Simulation summary

[r2SCAN+rVV10] α-cristobalite SiO2(101) slab bearing 4.9 single silanols (≡Si-OH) per square nanometer of surface, band of the O-H stretch of OH bonded to Si (one mode per cell) at the reacting site before the step O-SiMe3* + Si2Cl6 → O-Si(SiCl3)Cl2* + SiMe3Cl (earlier: SiMe3(NMe2) binds at O-H and loses NMe2 as HNMe2; SiCl3 = trichlorosilyl), 1.6 nm² supercell: mean length of the stretching bonds = 0.963 Å, Cartesian force constant between the bond's two atoms (along the bond) = 48.9 eV/Å²